DFT results

Formula & Case & Functional & Remark & Ga-As distance at the transition state (a bond that the reaction forms) [Å] & Cl-Al distance at the transition state (a bond that the reaction forms) [Å] & Ga-Cl distance at the transition state (a bond that the reaction breaks) [Å] \\
\hline
clean (110) AlAs & reaction GaCl3(g) → GaCl2* + Cl* (dissociative adsorption; GaCl2 goes to the As atom and Cl to the Al atom) at two bonded surface atoms (bare Al and bare As), 1.36 nm² surface cell & r2SCAN+rVV10 & the saddle may be that of another motion & 2.35 & 2.13 & 3.86 \\